DFT results

crystal	space group	case	functional	average nearest-neighbor distance [Å]	mean Nb-site bond distance (CN = 6) [Å]
NbPtSSe3	P3m1	on the lattice of VPtSSe3	PBE+D3(BJ)	2.512	2.563